Simulation summary

Q: What does r2SCAN on r2SCAN+rVV10 geometries give for a surface Al atom (bonded to 3 N, and to C of the adsorbate; 0.1 Å above the adsorbate-free surface's top heavy atom; one of 2 alike) beside intact adsorbed InMe3 on clean AlN(10-10) surface (adsorption density 1.08 nm⁻²) (remark: partly dissociated, with a bond stretched by over 18%; at best metastable, as a reacted form is lower)?
A: The Bader charge of Al (ground state) is 2.38 e and the Bader charge of Al (with the core hole, counting its charge) is 2.58 e.

Q: What does r2SCAN on r2SCAN+rVV10 geometries give for a surface Al atom (bonded to F and 4 O, and to Br of the adsorbate; 1.8 Å below the adsorbate-free surface's top heavy atom) beside intact adsorbed HBr on amorphous Al2O3 with 7.2 F atoms/nm² (adsorption density 0.90 nm⁻²) (remark: one small patch, and a learned potential made the glass; the surface is metastable, as it has a lower form; a bond of the surface opens)?
A: The Bader charge of Al (ground state) is 2.51 e and the Bader charge of Al (with the core hole, counting its charge) is 2.86 e.

Task: estimate the r2SCAN on r2SCAN+rVV10 geometries result for an Al atom (bonded to O and 2 C, and to Ni of the surface) of intact adsorbed AlMe2(OiPr) on clean NiAl(110) surface (adsorption density 1.08 nm⁻²).
Answer: Bader charge of Al (ground state) 2.23 e, Bader charge of Al (with the core hole, counting its charge) 1.82 e and adsorbate's gain of Bader electrons with the core hole (which overstates the charge transfer) 1.03

Q: What does r²SCAN give for an added Al atom in a-La2Si2O7 (q = +3, mean over supercells) (remark: a learned potential made the glass)?
A: The Bader charge of Al (at the start of migration) is 2.58 e, the net spin moment (at the start of migration) is 0 μB, the distance from Al to its nearest atom (at the start of migration) is 1.73 Å and the strain energy of the glass (at the start of migration) is 8.12 eV.